BGaP₂ (space group P3m1)
functional: DFT-PBEsol
remark: without LO-TO splitting
highest optical phonon frequency at Γ: 727 cm⁻¹

O₆SnSrTi₂ (space group Fm3̄m)
functional: DFT-PBEsol
ν (Hill average): 0.266
isotropic aggregate VP: 7.655 km s⁻¹
transverse acoustic velocity vT in polycrystalline form: 4.322 km s⁻¹
θD from elastic constants: 627.7 K

AlIrRuTi (space group P4mm), ε_[001] = -1.5%, uniaxial
functional: DFT-PBEsol
remark: without LO-TO splitting
highest optical phonon frequency at Γ: 427 cm⁻¹

GaInO₃ (space group R3̄), biaxially strained by +0.8% in the (0001) plane
functional: DFT-PBEsol
a-axis length: 5.284 Å
c-axis lattice parameter: 14.02 Å
ρ: 6.835 g/cm^3
mean distance to the closest neighbouring atom: 1.997 Å
minimum first-shell distance around O: 1.966 Å
longest O–X distance (X = first-shell neighbor): 2.281 Å

Ni2CuAl (space group P3m1)
functional: PET-OMat-S (machine-learned potential)
lowest optical phonon frequency at Γ (imaginary shown as negative): 73.59 cm⁻¹

O₅SnW (space group Pmc2₁)
functional: PBE+U
calculated direct gap Eg,dir: 2.339 eV

B₄Co₂FeNi (space group Pm)
functional: DFT-PBE
density of states N(E) averaged over approximately EF ± 0.2 eV: 0.314 states/eV per atom
electron spin polarization in an energy window around EF: -28.48 %
largest local magnetic moment (spin contribution): 0.425 Bohr magnetons

Ba₂BiNbO₆ (space group P4/mmm)
functional: SevenNet-l3i5 (machine-learned potential)
atomic volume: 16.4 Å³/atom

SnSi3C4 (space group P-43m), +1% biaxial strain in the (111) plane, other dimensions held
functional: mBJ+SOC
CBM effective mass: 0.46 m₀

HfO₈TaW₂ (space group P2/m)
functional: PW91
density of states N(E) averaged over approximately EF ± 0.4 eV: 0.481 states/eV per atom

CuIn3 (space group P63/mmc)
functional: r2SCAN+D3(BJ)
remark: doubtful: it includes the strain energy of another functional's geometry
formation energy per atom: 0.17 eV/atom

WVS2Te2 (space group P-6m2)
functional: DFT-PBE
density of states N(E) averaged over approximately EF ± 0.2 eV: 0.391 states/eV per atom
electron spin polarization in an energy window around EF: -35.88 %
largest local magnetic moment (spin contribution): 0.681 Bohr magnetons

AlB₃P₄ (space group P4̄3m), [111] axis strained by +4.5%, remaining dimensions unchanged
functional: DFT-PBE
CBM effective mass: 0.36 m₀

Pb3La3TlGa2 (space group P3)
functional: DFT-PBE
atomic volume: 29.2 Å³/atom

YSc6N7 (space group C2/m), -1% biaxial strain in the (010) plane
functional: DFT-PBEsol
atomic volume: 11.5 Å³/atom

AlB₂N₃ (space group Cm)
functional: DFT (LDA)
formation energy per atom: -1.29 eV/atom